formula & space group & theory & remark & result \\
\hline
BaAgSi$_{2}$ (barium silver silicide) & Cmcm, No. 63 & r2SCAN meta-GGA & - & unscreened intraband plasma energy 3.55 eV; lowest bare plasma energy over all polarisations 2.87 eV; lowest bulk plasmon energy 11.87 eV; absorptance averaged over the solar spectrum in the opaque limit 51 %; daylight transmittance of a 10 nm film 36 %; spectral width of the hyperbolic regime 0.00 eV \\
Sc-Mn-Ni compound Sc$_{2}$Mn$_{3}$Ni & P6$_{3}$/mmc, No. 194 & r2SCAN meta-GGA & - & resistivity–mean free path product along the worst axis 19.6 ×10⁻¹⁶ Ω m²; transport spin polarization 23 % \\
Ca$_{6}$AsN$_{2}$Br$_{3}$ & C2/m, No. 12 & r2SCAN meta-GGA & - & hole eff. mass (12° from a) 6.2 mₑ; hole eff. mass (b direction) 7.6 mₑ; hole effective mass at 12° from the normal to the ab plane 19 mₑ \\
LiEuErS3 & C2/m & HSE06 hybrid DFT & 4f levels left out & computed minimum direct band gap 0.91 eV \\
Li$_{2}$CrSnF$_{6}$ (lithium chromium tin fluoride) & P1, No. 1 & r²SCAN+U & - & mean Bader basin volume V$_{Bader}$ of Li 3.1 Å³; mean Bader basin volume V$_{Bader}$ of Cr 13.2 Å³; mean Bader basin volume V$_{Bader}$ of Sn 21.9 Å³; mean Bader basin volume V$_{Bader}$ of F 14.9 Å³ \\
CaNaHCl$_{2}$ & P4/nmm, No. 129 & r2SCAN meta-GGA & - & mean Bader basin volume V$_{Bader}$ of Na 8.7 Å³; mean Bader basin volume V$_{Bader}$ of Ca 13.5 Å³; mean Bader basin volume V$_{Bader}$ of H 10.2 Å³; mean Bader basin volume V$_{Bader}$ of Cl 31.5 Å³ \\
Y-Au-Zn compound YAuZn$_{4}$ & Cmcm, No. 63 & r2SCAN meta-GGA & - & spectral reflectance R(λ) at 450 nm 58 %; spectral reflectance R(λ) at 550 nm 64 %; spectral reflectance R(λ) at 633 nm 70 %; spectral reflectance R(λ) at 650 nm 72 % \\
Nb$_{4}$InAlC$_{2}$ (niobium indium aluminum carbide) & P$\bar{6}$m2, No. 187 & r2SCAN meta-GGA & - & imaginary part of the interband dielectric function at 0.5 eV 26; imaginary part of the interband dielectric function at 0.75 eV 29; imaginary part of the interband dielectric function at 1 eV 25; imaginary part of the interband dielectric function at 1.25 eV 22; imaginary part of the interband dielectric function at 1.5 eV 23; imaginary part of the interband dielectric function at 2 eV 14 \\
Ba7Ag2Au2 & Imm2 & r2SCAN meta-GGA & - & mean atomic volume 42.2 Å³/atom \\
Hf2VMn3 & R-3m & r2SCAN meta-GGA & - & mean atomic volume 15.8 Å³/atom \\
CsHgPuSe$_{3}$ (cesium mercury plutonium selenide) & Cmcm, No. 63 & r²SCAN+rVV10 & - & electron DOS effective mass 4.9 mₑ; conduction-band effective DOS at 300 K 2.7e+20 per cm³; energy offset of the next same-spin conduction band 0.03 eV; energy offset to the CBM of the other spin channel 0.22 eV; effective mass of holes 1.2 mₑ; density of states effective mass of holes 0.93 mₑ \\
ErCo2Si2 & I4/mmm & r2SCAN meta-GGA & - & resistivity–mean free path product along the worst axis 18.5 ×10⁻¹⁶ Ω m² \\
Pt-Zn-In compound Pt$_{2}$ZnIn$_{2}$ & P$\bar{3}$m1, No. 164 & r2SCAN meta-GGA & - & electric field gradient (EFG) V$_{zz}$ at zinc nuclei 7.11 ×10²¹ V/m²; Zn quadrupolar asymmetry parameter η$_{Q}$ 0.00; Zn quadrupolar coupling constant C$_{Q}$ (absolute value) 21.0 MHz; Zn NQR frequency ν$_{NQR}$ (highest line) 6.29 MHz; electric field gradient (EFG) V$_{zz}$ at indium nuclei -10.6 ×10²¹ V/m²; In quadrupolar asymmetry parameter η$_{Q}$ 0.00 \\
CrNbO$_{4}$ (chromium niobium oxide) & C2/m, No. 12 & r²SCAN+U & - & hull distance 39 meV atom⁻¹; ρ 4.67 g/cm^3 \\
CaPt2Zn3 & Cmcm & r2SCAN meta-GGA & - & heat of formation -0.67 eV per atom \\
K$_{3}$Na$_{2}$ReO$_{6}$ (potassium sodium rhenium oxide) & C2/m, No. 12 & r2SCAN meta-GGA & - & splitting of the top two valence bands 0.00 eV \\
Cs3AuO & P63/mmc & r²SCAN+rVV10 & - & m$_{h}$ (∥ ab) 15 mₑ; effective mass of holes in the c direction 14 mₑ \\
RbTlCdBr4 & P21/m & r²SCAN+rVV10 & - & mean Bader basin volume V$_{Bader}$ of Rb 29.2 Å³; mean Bader basin volume V$_{Bader}$ of Tl 32.2 Å³; mean Bader basin volume V$_{Bader}$ of Cd 20.1 Å³; mean Bader basin volume V$_{Bader}$ of Br 41.0 Å³ \\
Y2GaSbO7 & Imma & r2SCAN meta-GGA & - & computed bandgap energy 3.39 eV \\
CaCu$_{2}$O$_{2}$ (calcium copper oxide) & I4$_{1}$/amd, No. 141 & GW (G0W0@r²SCAN) & - & QP weight at the VBM 0.68; renormalisation factor Z at the conduction-band minimum 0.79 \\
Rb$_{2}$MnFeH$_{6}$ (rubidium manganese iron hydride) & P$\bar{3}$m1, No. 164 & r2SCAN meta-GGA & - & electron DOS effective mass 1.7 mₑ; conduction-band effective DOS at 300 K 5.7e+19 per cm³; energy offset of the next same-spin conduction band 0.16 eV; energy offset to the CBM of the other spin channel 0.05 eV; effective mass of holes 8.7 mₑ; density of states effective mass of holes 10 mₑ \\
AuSnGeTe3 & No. 11 & r²SCAN+rVV10 & - & unscreened plasma frequency 3.19 eV; Fermi velocity v$_{F}$ (rms) 5.80 ×10⁵ m/s; figure of merit ρ$_{0λ}$ 29.9 ×10⁻¹⁶ Ω m²; lowest free-carrier plasma energy 2.21 eV; ω$_{p}$,max 3.69 eV; electrical resistivity times electron mean free path (ρ·λ) for transport along the best axis 21.8 ×10⁻¹⁶ Ω m² \\
K$_{2}$Pd$_{3}$As (potassium palladium arsenide) & R$\bar{3}$m, No. 166 & r2SCAN meta-GGA & - & As quadrupolar coupling constant C$_{Q}$ (absolute value) 45.7 MHz; As NQR frequency ν$_{NQR}$ (highest line) 22.8 MHz \\
RbMnZrF7 & Cmcm & r²SCAN+U & - & electron DOS effective mass 9.0 mₑ; conduction-band effective DOS at 300 K 6.8e+20 per cm³; energy offset of the next same-spin conduction band 0.00 eV; density of states effective mass of holes 34 mₑ; hole effective density of states (Nv) at 300 K 5e+21 per cm³; ΔE to next VB (same spin) 0.00 eV \\
Na3Sc3MoO8 & C2/m & r²SCAN+U shifted to the HSE06 gap & - & refractive index at 589 nm for light polarized nearly perpendicular to the ab plane 1.88; index of refraction at 7° to the a-axis for a wavelength of 589 nm 2.07; refractive index n$_{b}$ at 589 nm 2.10 \\
Sc-Cr-Rh compound ScCrRh$_{14}$ & P4/mmm, No. 123 & r2SCAN meta-GGA & - & Bader partial charge averaged over Sc sites 1.58 e; Bader partial charge averaged over Cr sites 1.01 e; Bader partial charge averaged over Rh sites -0.19 e \\
GaSiAsSe & P3m1 & r²SCAN+rVV10 & - & computed bandgap energy 1.04 eV \\
NaSCN·2H2O & C2/c & r²SCAN+rVV10 & - & second-order elastic constant C$_{44}$ 6.9 GPa; second-order elastic constant C$_{55}$ 7.0 GPa; second-order elastic constant C$_{66}$ 4.0 GPa; second-order elastic constant C$_{15}$ 6.1 GPa; second-order elastic constant C$_{25}$ -2.3 GPa; second-order elastic constant C$_{35}$ -3.9 GPa \\
Ba2MgIn6 & P-3m1 & r2SCAN meta-GGA & - & Bader partial charge averaged over Ba sites 1.17 e; Bader partial charge averaged over Mg sites 1.32 e; Bader partial charge averaged over In sites -0.61 e \\
Au-In-Ga compound AuInGa$_{2}$ & R3m, No. 160 & r2SCAN meta-GGA & - & heat of formation -0.07 eV per atom \\
Cs$_{3}$Au$_{2}$Br (cesium gold bromide) & P4/mmm, No. 123 & r²SCAN + spin-orbit coupling & - & valence-band spin splitting Δ$_{v}$ 0.00 meV; coefficient α of the SOC-induced valence-band spin splitting 0.00 eV Å; spin splitting of the conduction band 0.00 meV; spin-splitting parameter α of the conduction band 0.00 eV Å \\
MgZr3P4 & P2/c & r2SCAN meta-GGA & - & imaginary part of the interband dielectric function at 0.5 eV 39; imaginary part of the interband dielectric function at 0.75 eV 34; imaginary part of the interband dielectric function at 1 eV 14; imaginary part of the interband dielectric function at 1.25 eV 9.7; imaginary part of the interband dielectric function at 1.5 eV 10; imaginary part of the interband dielectric function at 2 eV 12 \\